Calculated properties

the cleavage of the In–P bond by aqueous OH⁻ in the In(OH)2(H2O)-PH2 cluster model of InP (cluster-continuum, 1 added explicit waters, etchant at 1 M, hydrolysis path) was studied in ωB97M-V/SMD//B3LYP-D4 (remark: this method missed its lab check; includes the metal's uptake of water; the metal may hold too few waters; with so few waters the separated reactants lie too high, so the etchant seems too reactive), where its electronic energy of the reactant complex relative to the separated reactants equals -116.8 kJ/mol, its electronic energy of the first transition state relative to the separated reactants (In-P breaks) equals -0.1 kJ/mol, its electronic energy of the intermediate relative to the separated reactants (with the bond broken and no new group other than water on the metal) equals -6.8 kJ/mol, its electronic energy of the second transition state relative to the separated reactants (H transfer) equals 6.8 kJ/mol and its electronic energy of the product complex relative to the separated reactants equals -66.8 kJ/mol. Within ωB97M-V/SMD//B3LYP-D4, the cleavage of the Ge–Ge bond in Ge(GeH3)(OH)2-GeH3 (Ge cluster model) by HF in aqueous solution (6 additional explicit H₂O, etchant at 1 mol L⁻¹, associative reaction path) (remark: this method missed its lab check) is found to have an electronic energy of the reactant complex relative to the separated reactants of -55.6 kJ/mol, an electronic energy of the first transition state relative to the separated reactants (Ge-F forms) of -9.9 kJ/mol, an electronic energy of the first intermediate relative to the separated reactants (adduct) of -19.6 kJ/mol, an electronic energy of the second transition state relative to the separated reactants (Ge-Ge breaks) of 52.1 kJ/mol, an electronic energy of the second intermediate relative to the separated reactants (with the bond broken and a new group on the center) of 52.3 kJ/mol and an electronic energy of the third transition state relative to the separated reactants (H transfer) of 64.7 kJ/mol. Si–N bond cleavage in Si(CH2SiH3)(OH)2-NHSiH3 (SiCN cluster model) by HF with HCl in aqueous solution (3 extra explicit H2O, [preassociated etchant] = 1 M, associative mechanism) was studied in ωB97M-V/SMD//B3LYP-D4 (remark: this method missed its lab check), where its electronic energy of the reactant complex relative to the separated reactants equals -73.8 kJ/mol, its electronic energy of the first transition state relative to the separated reactants (Si-F forms) equals -50.8 kJ/mol, its electronic energy of the intermediate relative to the separated reactants (adduct) equals -103.1 kJ/mol, its electronic energy of the second transition state relative to the separated reactants (Si-N breaks) equals -94.5 kJ/mol and its electronic energy of the product complex relative to the separated reactants equals -150.2 kJ/mol. Within ωB97M-V/SMD//B3LYP-D4, the wet-etch reaction in which aqueous HF2⁻ breaks the Si-Si bond of silicon modeled as a SiH(SiH3)2-SiH3 cluster (2 additional explicit H₂O, etchant at 1 mol L⁻¹, associative reaction path) (remark: this method missed its lab check) is found to have an electronic energy of the reactant complex relative to the separated reactants of -16.8 kJ/mol, an electronic energy of the first transition state relative to the separated reactants (Si-F forms) of 23.7 kJ/mol, an electronic energy of the first intermediate relative to the separated reactants (adduct) of 14.2 kJ/mol, an electronic energy of the second transition state relative to the separated reactants (Si-Si breaks) of 53.7 kJ/mol, an electronic energy of the second intermediate relative to the separated reactants (with the bond broken and a new group on the center) of 70.5 kJ/mol and an electronic energy of the third transition state relative to the separated reactants (H transfer) of 71.5 kJ/mol. Within ωB97M-V/SMD//B3LYP-D4, HF2⁻-induced rupture of the Si–C bond of Si(OH)3-CH2SiH3 (a molecular model of SiC or SiCO) in aqueous media (3 additional explicit H₂O, etchant at 1 mol L⁻¹, associative reaction path) (remark: this method missed its lab check) is found to have an electronic energy of the reactant complex relative to the separated reactants of -60.6 kJ/mol. Within ωB97M-V/SMD//B3LYP-D4, the Ti(OH)3-NHTi(OH)3 + HF2⁻ reaction in water (Ti–N cleavage, cluster model of an oxidized Ti nitride surface) (explicit solvation by 3 further H2O, 1 mol dm⁻³ etchant, mechanism in which the metal first coordinates the new ligand) (remark: this method missed its lab check; includes the metal's uptake of water; the metal may hold too few waters; forms with a further bridge, which can be much lower, were left out) is found to have an electronic energy of the reactant complex relative to the separated reactants of -121.4 kJ/mol, an electronic energy of the first transition state relative to the separated reactants (Ti-F forms) of -107.1 kJ/mol, an electronic energy of the first intermediate relative to the separated reactants (with the bond whole and a new group other than water on the metal) of -145.9 kJ/mol, an electronic energy of the second transition state relative to the separated reactants (Ti-F forms) of -127.3 kJ/mol and an electronic energy of the third transition state relative to the separated reactants (Ti-N breaks) of -147.5 kJ/mol. Within ωB97M-V/SMD//B3LYP-D4, the aqueous reaction SiF3-NHSiH3 + OH⁻ (Si–N scission, SiN_x cluster model) (A-type (associative) path, +1 explicit H2O, 1 M etchant) (remark: this method missed its lab check; with so few waters the separated reactants lie too high, so the etchant seems too reactive) is found to have an electronic energy of the reactant complex relative to the separated reactants of -69.3 kJ/mol, an electronic energy of the first transition state relative to the separated reactants (Si-O forms and 2 H transfers) of -32.4 kJ/mol, an electronic energy of the intermediate relative to the separated reactants (adduct) of -163.5 kJ/mol, an electronic energy of the second transition state relative to the separated reactants (Si-N breaks and 2 H transfers) of -86.8 kJ/mol and an electronic energy of the product complex relative to the separated reactants of -185.0 kJ/mol. Within ωB97M-V/SMD//B3LYP-D4, the breaking of the Si-Ge bond in a cluster model of SiGe, Si(GeH3)(OH)F-GeH3, on reaction with F⁻ in the aqueous phase (3 additional explicit H₂O, etchant at 1 mol L⁻¹, associative reaction path) (remark: this method missed its lab check) is found to have an electronic energy of the reactant complex relative to the separated reactants of -51.1 kJ/mol, an electronic energy of the first transition state relative to the separated reactants (Si-F forms) of -50.8 kJ/mol, an electronic energy of the first intermediate relative to the separated reactants (adduct) of -73.3 kJ/mol, an electronic energy of the second transition state relative to the separated reactants (Si-Ge breaks) of -44.8 kJ/mol, an electronic energy of the second intermediate relative to the separated reactants (with the bond broken and a new group on the center) of -54.9 kJ/mol and an electronic energy of the third transition state relative to the separated reactants (H transfer) of -34.1 kJ/mol. Within ωB97M-V/SMD//B3LYP-D4, the aqueous cleavage of the Si-O bond of Si(OH)3-OSi(CH3)3 (a cluster model of a silylated oxide or low-k film) by acid hydrolysis with H3O⁺ (3 further explicit waters, etchant at 1 mol/L, associative path) (remark: this method missed its lab check; probably too high, as the hydronium must stay beside the bond) is found to have an electronic energy of the reactant complex relative to the separated reactants of -47.0 kJ/mol, an electronic energy of the first transition state relative to the separated reactants (Si-O forms and 2 H transfers) of 13.3 kJ/mol, an electronic energy of the intermediate relative to the separated reactants (adduct) of 3.7 kJ/mol, an electronic energy of the second transition state relative to the separated reactants (Si-O breaks and H transfer) of 19.3 kJ/mol and an electronic energy of the product complex relative to the separated reactants of -25.4 kJ/mol. the cleavage of the In–O bond by aqueous HF2⁻ in the In(OH)2(H2O)-OIn(OH)2(H2O) cluster model of In2O3 (explicit solvation by 3 further H2O, 1 mol dm⁻³ etchant, mechanism in which the metal first coordinates the new ligand) was studied in ωB97M-V/SMD//B3LYP-D4 (remark: this method missed its lab check; includes the metal's uptake of water; the metal may hold too few waters; forms with a further bridge, which can be much lower, were left out), where its electronic energy of the reactant complex relative to the separated reactants equals -147.8 kJ/mol and its electronic energy of the first transition state relative to the separated reactants (In-F forms and In-O breaks) equals -119.9 kJ/mol. aqueous Ti-O scission with H3PO4 as the etching species (TiF3-OTi(OH)3 cluster for TiO2) (explicit solvation by 3 further H2O, 1 mol dm⁻³ etchant, mechanism in which the metal first coordinates the new ligand) was studied in ωB97M-V/SMD//B3LYP-D4 (remark: this method missed its lab check; includes the metal's uptake of water; the metal may hold too few waters; forms with a further bridge, which can be much lower, were left out), where its electronic energy of the reactant complex relative to the separated reactants equals -126.3 kJ/mol, its electronic energy of the first transition state relative to the separated reactants (Ti-O forms) equals -106.5 kJ/mol, its electronic energy of the first intermediate relative to the separated reactants (with the bond whole and a new group other than water on the metal) equals -153.8 kJ/mol, its electronic energy of the second intermediate relative to the separated reactants (with the bond whole and a new group other than water on the metal) equals -141.7 kJ/mol and its electronic energy of the third transition state relative to the separated reactants (Ti-O breaks) equals -104.9 kJ/mol. Within ωB97M-V/SMD//B3LYP-D4, the aqueous cleavage of the Si-O bond of Si(CH3)(OH)2-OSiH3 (a cluster model of a low-k organosilicate) by water (6 further explicit waters, in pure water, associative path) (remark: this method missed its lab check) is found to have an electronic energy of the reactant complex relative to the separated reactants of -53.5 kJ/mol, an electronic energy of the first transition state relative to the separated reactants (Si-O forms and 2 H transfers) of 31.7 kJ/mol, an electronic energy of the intermediate relative to the separated reactants (adduct) of 24.3 kJ/mol, an electronic energy of the second transition state relative to the separated reactants (Si-O breaks) of 36.5 kJ/mol and an electronic energy of the product complex relative to the separated reactants of -32.4 kJ/mol. Within ωB97M-V/SMD//B3LYP-D4, the aqueous-phase F⁻ attack that cleaves the Si–N bond of the SiN_x model cluster Si(NH2)2(OH)-NHSiH3 (etchant at 1 mol/L, no additional explicit waters, associative path) (remark: this method missed its lab check; with so few waters the separated reactants lie too high, so the etchant seems too reactive) is found to have an electronic energy of the reactant complex relative to the separated reactants of -48.5 kJ/mol, an electronic energy of the first transition state relative to the separated reactants (Si-F forms) of -22.2 kJ/mol, an electronic energy of the intermediate relative to the separated reactants (adduct) of -62.7 kJ/mol, an electronic energy of the second transition state relative to the separated reactants (Si-N breaks and H transfer) of 22.4 kJ/mol and an electronic energy of the product complex relative to the separated reactants of -62.1 kJ/mol. Within ωB97M-V/SMD//B3LYP-D4, aqueous Si-O bond rupture in the Si(OH)3-OSi(NH2)3 cluster model of Si oxynitride with HF2⁻ as the etching species (3 additional explicit H₂O, etchant at 1 mol L⁻¹, associative reaction path) (remark: this method missed its lab check) is found to have an electronic energy of the reactant complex relative to the separated reactants of -89.0 kJ/mol, an electronic energy of the first transition state relative to the separated reactants (Si-F forms) of -48.5 kJ/mol, an electronic energy of the intermediate relative to the separated reactants (adduct) of -73.0 kJ/mol, an electronic energy of the second transition state relative to the separated reactants (Si-O breaks) of -49.2 kJ/mol and an electronic energy of the product complex relative to the separated reactants of -64.0 kJ/mol. the aqueous oxidation of the Ge-Si bond of Ge(OH)-Si at a corner of a ten-atom cage cut from silicon and capped with H, as on a (111) face, with Si elsewhere (a cluster model of SiGe) by H2O2 (1 M etchant, +3 explicit H2O, multi-step oxidation) was studied in ωB97M-V/SMD//B3LYP-D4 (remark: this method missed its lab check), where its electronic energy of the reactant complex relative to the separated reactants equals -36.8 kJ/mol, its electronic energy of the first transition state relative to the separated reactants (Si-O forms and 3 H transfers) equals 24.9 kJ/mol, its electronic energy of the first intermediate relative to the separated reactants (with the bond whole) equals 5.1 kJ/mol, its electronic energy of the second transition state relative to the separated reactants (Ge-Si breaks) equals 19.4 kJ/mol, its electronic energy of the second intermediate relative to the separated reactants (with the bond broken and nothing in its place) equals -0.2 kJ/mol and its electronic energy of the third transition state relative to the separated reactants (Ge-O forms, O-O breaks and 2 H transfers) equals 31.7 kJ/mol. the GeH2(GeH3)-H germanium model cluster with its Ge-H bond oxidized by H2O2 + HF in aqueous solution (3 more explicit waters, c(etchant) = 1 mol/L, etchant preassembled, oxidation in one step) was studied in ωB97M-V/SMD//B3LYP-D4 (remark: this method missed its lab check), where its electronic energy of the reactant complex relative to the separated reactants equals -16.2 kJ/mol and its electronic energy of the product complex relative to the separated reactants equals -397.0 kJ/mol.